DFT results

rhombohedral InAlAsSb in #160, (11-20)-oriented surface, 8.7 Å film
functional: PBE
remark: doubtful: it includes the strain energy of another functional's geometry
γ$_{surf}$: 0.47 J/m2